Simulation summary

Crystal; Symmetry; System; Theory; Remark; Result
β-Si₃N₄; -; Nb(Si) defect; DD-RSH-CAM; this charge state isn't settled; "nearest-neighbor Nb-N distance (charge state +1) 1.90 angstrom; off-center distance of the Nb dopant, charge state +1 0.12 angstrom; nearest-neighbor Nb-N distance (charge state 0) 1.93 angstrom; off-center distance of the Nb dopant, charge state 0 0.22 angstrom; nearest-neighbor Nb-N distance (charge state -1) 1.97 angstrom; off-center distance of the Nb dopant, charge state -1 0.33 angstrom"
InAl7N8; Cm; Nb on In's site, an ordered alloy; DD-RSH-CAM; -; "nearest-neighbor Nb-N distance (charge state +2) 1.92 angstrom; off-center distance of the Nb dopant, charge state +2 0.04 angstrom; nearest-neighbor Nb-N distance (charge state +1) 1.96 angstrom; off-center distance of the Nb dopant, charge state +1 0.10 angstrom; nearest-neighbor Nb-N distance (charge state 0) 2.04 angstrom; off-center distance of the Nb dopant, charge state 0 0.23 angstrom"